Task: estimate the PET-MAD-S 1.6 (machine-learned potential) result for the (010) face of SiGe (space group Cm) (H-terminated 7.9 Å slab).
Answer: surface energy γ relative to the bulk crystal and gas-phase H₂ 0.333 J/m^2

Task: estimate the PET-OMat-S (machine-learned potential) result for the (001) face of diamond-cubic Ge (space group Fd3̄m) (H-terminated 9.9 Å slab).
Answer: surface energy γ relative to the bulk crystal and gas-phase H₂ 0.473 J/m^2

Q: What does DFT-PBE give for the (110) surface of 3C-SiC (space group F-43m) (7.8 Å film, hydrogen-capped)?
A: The surface energy γ relative to the bulk crystal and gas-phase H₂ is -0.081 J/m^2.

Task: estimate the PBE+D3 result for the (101̄0) face of tin germanide SnGe (space group P6₃mc) (H-terminated 11.2 Å slab).
Answer: surface energy γ relative to the bulk crystal and gas-phase H₂ 0.473 J/m^2

Task: estimate the RPBE result for the (010) face of GeSi₃ (space group P2₁/m) (H-terminated 3.9 Å slab) (remark: doubtful: it includes the strain energy of another functional's geometry).
Answer: surface energy γ relative to the bulk crystal and gas-phase H₂ 0.174 J/m^2

Q: What does r2SCAN+rVV10 give for the (001) face of c-Si (H-terminated 8.2 Å slab) (remark: doubtful: it includes the strain energy of another functional's geometry)?
A: The surface energy γ relative to the bulk crystal and gas-phase H₂ is 0.611 J/m^2.